LiYPd2As2 in P-3m1 was studied in r2SCAN, where its atomic volume equals 17.4 Å3/atom.